Computed values

Compound; Symmetry; Theory; Remark; Direction-averaged hole mass m_h (harmonic mean) [mₑ]
MgTiO3; P4mm; vdW-DF; doubtful; 1.422
ScCu₂InO₄; P-3m1, trigonal; PBE; doubtful; 2.847